Calculated properties

Crystal & Case & Theory & Remark & Result \\
\hline
V_O near the SiO$_{2}$/Al$_{0.25}$Ga$_{0.75}$N interface on the polar faces of Al$_{0.25}$Ga$_{0.75}$N & 4.1 Å into amorphous SiO$_{2}$ from interface 2 (N face, (000-1), of Al$_{0.25}$Ga$_{0.75}$N), site bonded to 2 Si & r²SCAN & one site in one model; the same calculation in HSE06 missed its lab check & U_eff (q = +1) 0.02 eV \\
interstitial N atom in the vicinity of the a-Al$_{2}$O$_{3}$/a-InGaZnO$_{4}$ interface & 1.1 Å into the amorphous InGaZnO4 from interface 1, bonded to 1 Ga + 2 O at charge +3, bonded to 1 Al + 1 Ga + 1 O + 1 Zn at charge -1 & r²SCAN & one site in one model; a lower electronic state wasn't relaxed; the same calculation in HSE06 missed its lab check & U_eff (q = +1) 0.42 eV; U_eff (q = 0) 0.52 eV \\
interstitial H near the nitrided SiO$_{2}$/4H-SiC(11-20) interface & 0.2 Å into the 4H-SiC from interface 1, bonded to 1 N at charge +1, bonded to 1 Si at charge -1 & HISS & one site in one model; the same calculation in HSE06 missed its lab check & U_eff (q = 0) -2.91 eV \\
interstitial H near the interface of SiO2 on Si(111) & 5.2 Å into the amorphous SiO2 from interface 1, bonded to 1 H at charge +1, bonded to 1 H at charge -1 & HSE & one site in one model; its rebonding leaves an atom further out short of a bond; the defect moves or rebonds away from this site; this method missed its lab check & U_eff (q = 0) 0.70 eV \\
an O vacancy near the interface of orthorhombic HfO2(100) on amorphous Al2O3 & 4.6 Å into the orthorhombic HfO2 from interface 2, at a site bonded to 3 Hf & TASK & one site in one model; the same calculation in HSE06 missed its lab check & U_eff (q = +1) 0.56 eV; U_eff (q = 0) 1.33 eV; U_eff (q = -1) -0.32 eV \\